Formula; Symmetry; System; Method; Remark; Result
amorphous In-Ga-Zn oxide (In:Ga:Zn = 1:3:6); -; -; r2SCAN; a learned potential made the glass; "percentage of 4-coordinated In 5 %; percentage of 5-coordinated In 55 %; percentage of 6-coordinated In 39 %"
surface reaction AlHI_ads → AlI_ads + H_ads on CoAl(110), Al/Co termination; -; -; harmonic transition-state theory on r²SCAN+rVV10//rev-vdW-DF2; "the same calculation in rev-vdW-DF2 missed its lab check on barriers; the slab's lower magnetic state isn't used"; log10 of the site-normalized backward rate constant in s⁻¹ at unit coverages, 300 °C 11.9
amorphous Ga₂O₃; -; O atom (bonded to 3 Ga at 1.85 to 1.98 Å) (the higher in coupling of 2 such), non-defective cell, melt-quench realization 4; HSE06 on r²SCAN geometries; "such values missed their lab check; a learned potential made the glass"; nuclear quadrupole coupling constant C_Q of ¹⁷O 6.78 MHz
the reaction MoOCl* → MoO* + Cl* on Si-terminated hexagonal MoSi2(10-11); -; -; harmonic transition-state theory on r²SCAN+rVV10//rev-vdW-DF2; the same calculation in rev-vdW-DF2 missed its lab check on barriers; "log10 of the forward rate constant in s⁻¹ at 200 °C 3.2; log10 of the forward rate constant in s⁻¹ at 300 °C 4.9; log10 of the forward rate constant in s⁻¹ at 400 °C 6.0; log10 of the site-normalized backward rate constant in s⁻¹ at unit coverages, 300 °C 7.0"
boron nitride (BN); F4̄3m; interstitial copper (Cuᵢ); r2SCAN; may be far off, from a poor partition; "Bader charge on Cu for defect charge state q = +2 0.92 e; Bader charge on Cu for defect charge state q = +1 0.54 e; Bader charge on Cu for defect charge state q = -1 0.52 e"
amorphous In-Zn mixed oxide with a molar In-to-Zn ratio of 2:1; -; "In atom (bonded to 5 O; 2.73 Å from the defect) at interstitial H (charge -1; as a hydroxyl; nearest metals In at 2.6 Å, Zn at 2.7 Å, In at 2.7 Å, In at 2.7 Å and Zn at 2.8 Å)"; r2SCAN; "such values missed their lab check, which had only other elements; a learned potential made the glass; it may ionize in a larger cell; metals trap two of the electrons, and in HSE06 such forms are almost never as stable as charge +1"; "indium-115 quadrupolar coupling C_Q -219 MHz; EFG asymmetry parameter η 0.16"
reaction Rh(acac)(CO)2(g) + 6 HCOOH(g) → Rh(s) + 13 CO(g) + 13/2 H2(g) + 3 H2O(g); -; acac: acetylacetonate; CCSD(T) with measured sublimation enthalpies; -; heat of reaction at 298 K (ΔH) 7.44 eV
gaseous SiEt(NMe2); -; name: (dimethylamido)(ethyl)silicon; binary-encounter-Bethe (BEB) theory on Hartree-Fock orbitals with an ωB97M-V threshold; not checked against measurements; "electron-impact TICS at 8 eV 0.0396 Å²; electron-impact TICS at 10 eV 0.709 Å²; electron-impact TICS at 12 eV 1.53 Å²; electron-impact TICS at 15 eV 3.11 Å²; electron-impact TICS at 20 eV 6.72 Å²; electron-impact TICS at 30 eV 12.0 Å²"
amorphous In-Zn oxide (In:Zn = 5:1); -; In atom (bonded to 6 O at 2.06 to 2.33 Å), defect-free, quenched sample 2; HSE06 on r²SCAN geometries; "such values missed their lab check, which had only other elements; a learned potential made the glass"; indium-115 quadrupolar coupling C_Q 232 MHz
reaction of [TaF(OH)₄(H₂O)] with HF in water to give [TaF₂(OH)₃(H₂O)] and H₂O; -; -; ωB97M-V/SMD//B3LYP-D4 with 12 explicit outer waters plus a DLPNO-CCSD(T) correction found without them; not checked against measurements, and ωB97M-V/SMD's mean absolute error on binding constants is 1.8 log units; decimal logarithm of the equilibrium constant K at 25 °C 5.2
monoclinic HfO2; P21/c; Nb on Hf's site, charge +1, no free-carrier scattering, averaged over directions; r²SCAN + T-matrix and Boltzmann transport; "this method missed its lab check on dopants that give free carriers; the defect's scattering is probably a little low; the host's anharmonic force constants fit less well than usual"; number density of defects degrading the 300 K lattice thermal conductivity by 10% 2.4e+20 cm^-3
niobium (Nb); Im3̄m; coherent twin interface on the (112) plane, with in-plane displacement from the ideal configuration, biaxial strain ε∥ = +2%; r2SCAN; not checked against measurements; planar fault energy 229 mJ/m²
otherwise H-covered Si(110); -; reaction SbH3(g) → SbH2* + H* (dissociative adsorption) at two bonded surface atoms (bare Si and bare Si), 1.25 nm² cell; RPBE//r²SCAN+rVV10; not checked against measurements; "pre-reaction adsorption energy, negative when bound 0.01 eV; E(product) − E(separated reactants) -2.01 eV"
zinc oxide (ZnO); -; nitrogen on the oxygen site (NO), charge +2, spin 1/2, about Cs symmetry, nucleus: Zn with 4 O at 1.97 to 1.99 Å, 5.01 Å from the atom with the most spin, mean of 2 alike; HSE06; "this charge is never the stable one; the isotropic part lacks core polarization"; "principal component of A(⁶⁷Zn) with the smallest absolute value 0.74 MHz; intermediate-magnitude principal value of the ⁶⁷Zn hyperfine tensor 0.85 MHz; ⁶⁷Zn A-tensor principal value (largest by magnitude) 1.28 MHz"
gas-phase dissociation HfCpF3 → HfF3 + Cp; -; -; B2GP-PLYP-D3(BJ)//ωB97X-D3(BJ); not checked against measurements; energy required to break the bond at T = 0 K 4.48 eV
NH_ads → H_ads + N_ads on the (0001) surface of ruthenium; -; -; r²SCAN+rVV10//rev-vdW-DF2; the same calculation in rev-vdW-DF2 missed its lab check; activation barrier relative to the adsorbed reactant 1.10 eV